DFT results

With MS-PBEl, we obtain for a Hg_{In} center in In2AlN2As (space group Imm2) (1 in 10) (remark: doubtful: it includes the strain energy of another functional's geometry) an energy of substitution of 1.85 eV. With HSE06, we obtain for a Se_{P} center (next to 2 Ga and 2 In) in ordered In0.6Ga0.4P0.4As0.6 (space group Cm) (1 in 6) (remark: doubtful: it includes the strain energy of another functional's geometry) an energy of substitution of 0.44 eV. Calculations on a W_{Mo} center (next to 4 Mo, 1 Ta and 3 Ti) in Ti3TaMo8 (space group Immm) (1 in 24) with vdW-DF2 yield an energy of substitution of 0.12 eV. With PET-OMat-S (machine-learned potential), we obtain for a Ru_{Co} center in V2CoGa (space group P4/mmm) (1 in 8) an energy of substitution of -0.07 eV. Calculations on Br substituting for Te in Hf6NiTe2 (space group P31m) (1 in 6) with TM (remark: doubtful: it includes the strain energy of another functional's geometry) yield an energy of substitution of 1.81 eV. Calculations on a Li_{Ag} center in CaAg2In5 (space group Immm) (1 in 6) with PBEsol yield an energy of substitution of -0.26 eV. With r²SCAN+rVV10, we obtain for Zn substituting for Ga in a sheet of In3GaSe3S (1 in 4) an energy of substitution of 0.83 eV. With LDA, we obtain for Cl substituting for S (site 2 of 3) in Cd5S3Te2 (space group R3m) (1 in 12) (remark: doubtful: it includes the strain energy of another functional's geometry) an energy of substitution of 0.22 eV. Calculations on a Cu_{Al} center in Ni5Al2Ge (space group C2/m) (1 in 8) with PET-OMat-S (machine-learned potential) yield an energy of substitution of 0.67 eV. With rVV10, we obtain for a Br_{Se} center (site 3 of 5) in ordered HfSnS1.5Se2.5 (space group P3m1) (1 in 15) (remark: doubtful) an energy of substitution of -0.30 eV. With PET-MAD-S 1.6 (machine-learned potential), we obtain for Mg substituting for Pt (next to 3 Pt and 3 Te) in Pt2Te3 (space group C2/m) (1 in 12) (remark: doubtful: it includes the strain energy of another functional's geometry) an energy of substitution of 0.05 eV. With PBEsol, we obtain for a S_{F} center (site 2 of 3) in Pd2F5 (space group P-1) (1 in 20) an energy of substitution of 1.74 eV.